First-principles data

InGa4N2Sb3 (R3m, #160) / DFT-PBEsol / density of states within about 0.2 eV of the Fermi level: 0.219 states/eV per atom
TiTaRu2 (P2/m, #10), constrained to the TiTaAl2 lattice / DFT (LDA) / density of states within about 0.2 eV of the Fermi level: 1.103 states/eV per atom / mean Fermi velocity: 3.150 10⁵ m/s